| crystal | space group | method | result |
|---|---|---|---|
| Mn4Co3Rh | #139 | DFT-r2SCAN | worst-axis ρ0λ 11.7 ×10⁻¹⁶ Ω m²; charge-current spin polarization Pj 61 % |
| Cd2PdBr8 | #12 | r²SCAN+rVV10 | ⟨q_Bader⟩(Cd) 1.04 e; ⟨q_Bader⟩(Pd) 0.68 e; ⟨q_Bader⟩(Br) -0.35 e |
| BaNi4As3 | #123 | DFT-r2SCAN | R at λ = 450 nm 34 %; R at λ = 550 nm 51 %; R at λ = 633 nm 59 %; R at λ = 650 nm 59 % |
| La2RhAu3 | #25 | DFT-r2SCAN | worst-axis ρ0λ 31.0 ×10⁻¹⁶ Ω m² |